Calculated properties

compound; case; functional; remark; closest Nb···Nb contact within the cluster [Å]; min. distance to a surface platinum atom [Å]; total Bader charge of the cluster [e]; sum of the Hirshfeld spin moments of the cluster atoms [μ_B]; E_adh (vs. isolated cluster at its as-adsorbed geometry, positive if bound) [eV]
a 5-atom Nb cluster on Pt(111); lowest heaped or upright form; r2SCAN+rVV10; the program warned about an electronic state; 2.57; 2.54; 3.50; 1.8; 18.33